Simulation summary

RhMnTiHf [P4mm, no. 99], neutral Rh-on-Hf antisite defect, 32-atom host supercell / HSE06 / density of electronic states g(E) within roughly 0.4 eV on either side of the Fermi level: 0.344 states/eV per atom
Os2B3 [P6_3/mmc, no. 194], (10-10) face, film 7.6 angstroms in thickness / BEEF-vdW / density of electronic states g(E) within roughly 0.2 eV on either side of the Fermi level: 0.346 states/eV per atom
Sc3La2 [R-3m, no. 166], Lu at the Sc position (next to 3 La and 9 Sc), on 1 of 21 sublattice sites / HSE06 / density of electronic states g(E) within roughly 0.4 eV on either side of the Fermi level: 1.028 states/eV per atom
Cs4RhO4 [I4/m] / HISS (remark: not the ground state) / calculated largest energy gap near the Fermi level: 2.921 eV / calculated occupied-unoccupied gap: 2.921 eV / largest local magnetic moment (spin contribution): 1.650 Bohr magnetons